formula, space group, system, theory, calculated energy band gap [eV]
PtCuAsS2, No. 36, -1.2% uniaxial strain parallel to [010], PBEsol, 0.00
ScGaAl2N4, Pm, "+1.6% biaxial strain in the (001) plane, other dimensions held", LDA, 2.89